compound  space group  case  functional  remark  result
the aqueous cleavage of the Ga-N bond of Ga(OH)F(H2O)-NHGa(OH)2(H2O) (a cluster model of GaN) by H2O2 (keeping its O-O bond)  -  3 further explicit waters, etchant at 1 mol/L, a path on which the metal first binds the new group  ωB97M-V/SMD//B3LYP-D4  this method missed its lab check; includes the metal's uptake of water; the metal may hold too few waters; forms with a further bridge, which can be much lower, were left out  Gibbs energy of the reactant complex relative to the separated reactants (25 °C) -4.6 kJ/mol; Gibbs energy of the first transition state relative to the separated reactants (Ga-O forms and H transfer, 25 °C) 37.4 kJ/mol; Gibbs energy of the intermediate relative to the separated reactants (with the bond whole and a new group other than water on the metal, 25 °C) 5.1 kJ/mol; Gibbs energy of the second transition state relative to the separated reactants (Ga-N breaks, 25 °C) 62.7 kJ/mol; Gibbs energy of the product complex relative to the separated reactants (25 °C) -7.0 kJ/mol
wurtzite AlN  P63mc  Ag on Al's site, charge +1, spin 3/2, about C3v symmetry, nucleus: N with 3 Al at 1.89 Å and 1 Ag at 2.13 Å, 2.13 Å from the atom with the most spin  DFT-HSE06  -  principal ¹⁴N hyperfine value (smallest in size) -0.81 MHz; principal ¹⁴N hyperfine value (middle in size) -0.81 MHz; principal ¹⁴N hyperfine value (largest in size) 19.5 MHz; core-polarization part of the isotropic ¹⁴N hyperfine coupling -7.77 MHz
reaction Ir(EtCp)(chd)* → Ir(EtCp)* + chd* on Ir(100)  -  chd: 1,3-cyclohexadiene  RPBE//rev-vdW-DF2  an adsorbed state has a lower form, perhaps behind a barrier; a much lower path may exist; DFT didn't follow the whole path  activation barrier from the adsorbed reactant 3.74 eV
a-InGaZnO4 terminated by OH at an areal density of 6.9 nm⁻²  -  band of the twist of SiH2 bonded to N and O (one mode per cell) at the reacting site before the step O-H* + O-SiH2(NEt2)* → (O)2SiH2* + HNEt2 (earlier: SiH2(NEt2)2 binds at O-H and loses NEt2 as HNEt2), 1.2 nm² cell  DFT-PBEsol  not checked against measurements; one small patch, and a learned potential made the glass  infrared intensity (per cell, field normal to the surface) 0.9 km/mol
IrSi (iridium silicide)  Pnma  MnP-type structure, axes b < a < c, in shear on (001) along [010], other stresses relaxed  DFT-r2SCAN  -  volume change (at 1.4% shear strain) 0.0 %; volume change (at 3.5% shear strain) 0.0 %; volume change (at 7% shear strain) 0.1 %; volume change (at 10.5% shear strain) 0.1 %; volume change (at 12.2% shear strain) 0.1 %; volume change (at 13% shear strain) 0.0 %
aqueous Si-N bond scission in SiF3-NHSiH3 (a cluster representing silicon nitride) by H3PO4 in the presence of H3O⁺  -  3 further explicit waters, etchant at 1 mol/L, its parts already together, associative path  r2SCAN-D4/SMD//B3LYP-D4  this method missed its lab check  Gibbs energy of the fourth transition state relative to the separated reactants (Si-N breaks and H transfer, 25 °C) 22.9 kJ/mol; Gibbs energy of the product complex relative to the separated reactants (25 °C) -35.9 kJ/mol
the aqueous cleavage of the Si-Br bond of Si(SiH3)3-Br (a cluster model of silicon after a halogen's etch) by HF2⁻  -  6 further explicit waters, etchant at 1 mol/L, associative path  ωB97M-V/SMD//B3LYP-D4  this method missed its lab check  Gibbs energy of the reactant complex relative to the separated reactants (25 °C) 17.9 kJ/mol; Gibbs energy of the first transition state relative to the separated reactants (Si-F forms, 25 °C) 20.9 kJ/mol; Gibbs energy of the intermediate relative to the separated reactants (adduct, 25 °C) -13.4 kJ/mol; Gibbs energy of the product complex relative to the separated reactants (25 °C) -21.5 kJ/mol
a-In2O3  -  O atom (of those within 4 Å) whose 1s level changes most at an O vacancy (charge 0)  LAK with a full core hole on r2SCAN geometries  such values missed their lab check; a learned potential made the glass; most sites may ionize in a larger cell; some sites aren't minima in HSE06; some sites include a lasting rearrangement of the glass  shift of the centroid of the O K-edge absorption (relative to the same atom without the defect, mean over 21 sites) -0.04 eV; shift of the centroid of the O K-edge absorption (relative to the same atom without the defect, lowest of 21 sites) -0.41 eV; shift of the centroid of the O K-edge absorption (relative to the same atom without the defect, highest of 21 sites) 0.48 eV; scatter (1σ) of the shift of the centroid of the O K-edge absorption (over 21 sites) 0.21 eV; shift of the centroid of the O K-edge absorption (relative to the same atom without the defect, mean over the 8 sites where it's bonded to 3 In) -0.03 eV; shift of the centroid of the O K-edge absorption (relative to the same atom without the defect, mean over the 13 sites where it's bonded to 4 In) -0.04 eV
α-cristobalite SiO2(101) with 4.9 single silanols per nm²  -  those unreacted O-H bonds that were held in place (3 per cell) around the step O-HfCl3* + O → O-HfOCl2* + Cl (earlier: HfCl4 binds at O-H and loses Cl as HCl), 1.6 nm² cell  finite-field PBEsol  not checked against measurements; the product may have lower forms; each bond is taken as a local mode  summed infrared intensity of their stretches (after the step, field normal to the surface) 175 km/mol
bare wurtzite ZnO(10-10)  -  reaction H2 → H* + H* (dissociative adsorption), 1.34 nm² cell  HSE06-D3(BJ)//r2SCAN+rVV10  -  calculated gap of the thin slab with its surface states (before the step) 2.51 eV; highest occupied level of the slab (before the step, relative to vacuum) -6.72 eV; lowest unoccupied level of the slab (before the step, relative to vacuum) -4.21 eV; calculated gap of the thin slab with its surface states (at the transition state) 2.55 eV
amorphous oxide with a metal composition of In:Ga:Zn = 3:1:1  -  Zn atom (bonded to 5 O at 1.94 to 2.15 Å), defect-free, quenched sample 8  DFT-r2SCAN  such values missed their lab check; a learned potential made the glass  quadrupole coupling C_Q of ⁶⁷Zn 16.8 MHz; field-gradient asymmetry η 0.55
HfO2 on (001)-oriented Si  -  O atom (bonded to 1 Si at 1.63 Å and 1 Hf at 2.07 Å with an angle of 137°; 3.6 Å from the defect's centre; 0.9 Å into the amorphous HfO2 from the interface) at a Si dangling bond (backed by three Si) with added Cl (charge 0; at the interface) in a stack  r2SCAN ΔSCF on HSE06 geometries  atoms' shifts narrowly missed their lab check; one small model of the interface  core-level O 1s binding-energy shift (relative to the same atom without the defect) -0.39 eV
zinc-blende GaAs  F-43m  defect pair of a B-on-Ga substitution and a missing Ga atom, charge 0, spin 3/2, about Cs symmetry, nucleus: As with 4 Ga at 2.45 to 2.47 Å, 7.27 Å from the atom with the most spin, mean of 2 alike  DD-PBE0 on HSE06 geometries  the ground state is unsure  net spin on the atom (in its Voronoi cell) 0.043 electrons
layered hexagonal (held flat) AlN with Ga on 4.17% of the cation sites and La on 4.17% of the cation sites  -  stress-free, one quasi-random Al44Ga2La2N48 cell  DFT-PBEsol  not checked against measurements  energy relative to the wurtzite phase 233.6 meV per formula unit
m-HfO2  -  defect pair of a Lu-on-Hf substitution and a Zr-on-Hf substitution, charge 0, spin 1/2, about C1 symmetry, nucleus: O with 2 Hf at 2.00 to 2.09 Å and 1 Lu at 2.14 Å, 2.86 Å from the atom with the most spin  DFT-HSE06  -  net p spin on the atom (in its PAW sphere) 0.021 electrons
Ge–N bond cleavage in GeF3-NH2 (a cluster model of the oxidized germanium nitride surface) by F⁻ in aqueous solution  -  3 further explicit waters, etchant at 1 mol/L, associative path  r2SCAN-D4/SMD//B3LYP-D4  this method missed its lab check; no saddle was found, so a constrained structure stands in for it  Gibbs energy of the first transition state relative to the separated reactants (Ge-O forms, 25 °C) 23.6 kJ/mol
unsupported w-GaN(10-10) film (P6_3mc, 6 cation layers)  -  2×1 cell, bare, doped with 1 Al for Ga per 33 Å² cell, dopants in the outermost cation layer  one-shot HSE06 on r2SCAN+rVV10 orbitals and geometries  not checked against measurements  solution energy (taking up wurtzite AlN and giving off wurtzite GaN) -0.042 eV per Al
dissociation of adsorbed AlI3 into AlI2* and I* on Al-terminated Al3Ti(110) bearing 8.6 CH3 per nm²  -  1.4 nm² cell  optB88-vdW//rev-vdW-DF2  the same calculation in rev-vdW-DF2 missed its lab check on clean surfaces' barriers; the layer has a lower arrangement that the search missed; the layer is metastable; only an estimate, as no saddle converged  activation barrier from the adsorbed reactant 3.18 eV; energy of the transition state relative to the gas-phase reactant 2.19 eV
rutile GeO2  P42/mnm  defect pair of a N-on-O substitution and a Si-on-Ge substitution, charge 0, spin 1/2, about C2v symmetry, nucleus: O with 1 Si at 1.80 Å and 2 Ge at 1.89 to 1.93 Å, 2.58 Å from the atom with the most spin, mean of 4 alike  r2SCAN on HSE06 geometries  in a test radical the isotropic part was over 25% off the all-electron value  isotropic ¹⁷O hyperfine coupling a -4.09 MHz; axial ¹⁷O hyperfine coupling b (A∥ = a + 2b) -3.69 MHz
β-Si3N4(0001) with 6.0 NH2 and 6.0 NH per nm²  -  band of the antisymmetric Si-C stretch of CH3 bonded to Si (mixed with the rock of CH3 bonded to Si; skeletal bend at Si bonded to two C and two N; the higher in wavenumber of 2 such; one mode per cell) at the reacting site after the step N-H* + SiMe3(NMe2) → N-SiMe2(NMe2)* + CH4, 1.5 nm² cell  rev-vdW-DF2  the product may have lower forms  mean length of the stretching bonds 1.882 Å
clean (10-10) surface of GaN  -  surface Ga atom (bonded to H and 3 N; 0.2 Å above the adsorbate-free surface's top heavy atom) beside reacted SiH4 (split into SiH3 (on N) and H (on Ga)), coverage 1.01 per nm²  r2SCAN on r2SCAN+rVV10 geometries  other products may be lower  Bader charge of Ga (ground state) 1.46 e; Bader charge of Ga (with the core hole, counting its charge) 1.78 e
a 3-atom Zn cluster on Ru(0001), with a quarter layer of O in hcp hollows (2×2)  -  lowest form found, unreacted with the surface  r2SCAN+rVV10  this method missed its lab check; the slab's magnetism may be an artefact  binding energy per atom against isolated adatoms (positive if bound) 0.16 eV; energy to detach one atom as an isolated adatom 0.14 eV; energy per atom relative to the bulk metal 0.04 eV; binding energy per atom against free atoms (positive if bound) 1.64 eV
α-Al2O3  R-3c  interstitial Pt, in the lowest form on its migration path  DFT-HSE06  depends on the cell's size; a rival form or path lies close; not checked against measurements  lowest principal value of the elastic dipole (positive if it expands the crystal) (charge 0) 33.5 eV; middle principal value of the elastic dipole (positive if it expands the crystal) (charge 0) 36.5 eV; highest principal value of the elastic dipole (positive if it expands the crystal) (charge 0) 48.6 eV
cassiterite (SnO2)  -  defect pair of an Al-on-Sn substitution and a Ta-on-Sn substitution, charge +1, spin 1/2, about Cs symmetry, nucleus: Al with 6 O at 1.91 to 2.11 Å, part of the defect, 2.03 Å from the atom with the most spin  DFT-HSE06  the isotropic part lacks core polarization  isotropic ²⁷Al hyperfine coupling a -16.8 MHz; axial ²⁷Al hyperfine coupling b (A∥ = a + 2b) 0.97 MHz